Calculated properties

r²SCAN+rVV10 gives orthorhombic Tl$_4$Te$_2$SeS (space group Pmc2$_1$, #26) a mean atomic volume of 30 Å³ per atom. r2SCAN gives Al3VO7 (space group R3m) a mean atomic volume of 11 Å³ per atom. r²SCAN+rVV10 gives SnBiSb (space group P4/nmm) a mean atomic volume of 30 Å³ per atom. r2SCAN predicts that monoclinic Mg$_5$Ga$_6$O$_{14}$ (space group C2/m, #12) has a mean atomic volume of 10 Å³ per atom. r²SCAN+rVV10 predicts that hexagonal Ge$_2$Te$_3$ (space group P6$_3$/mcm, #193) (no spin) has a mean atomic volume of 34 Å³ per atom. r2SCAN predicts that triclinic Mg$_4$TiN$_4$ (space group P$\bar{1}$, #2) has a mean atomic volume of 12 Å³ per atom. r2SCAN predicts that trigonal CuNb$_2$AsS$_2$ (space group P$\bar{3}$m1, #164) has a mean atomic volume of 18 Å³ per atom. r2SCAN gives LuZnF5 (space group C2/c) a mean atomic volume of 15 Å³ per atom.